r2SCAN+rVV10 gives a full inhibitor layer of pyrrole (bound by pyrrole → C4H4N* + ½ H2) on clean (110) surface of molybdenum (1.54 nm² cell, 4.6 molecules per nm²) (remark: the full layer is unfavourable at 200 °C and 100 Pa) a largest gap diameter with the least tightly bound molecule missing of 1.6 angstrom, a van der Waals surface coverage of 0.98, a maximum gap diameter, d_max of 0.7 angstrom and a ⟨z_top⟩ of the adsorbed molecules relative to the surface of 3.9 angstrom.